Computed values

crystal, space group, functional, remark, formation energy per atom [eV per atom]
AgCuAlInTe4, "I-4, no. 82", r²SCAN+D3(BJ), doubtful: it includes the strain energy of another functional's geometry, -0.36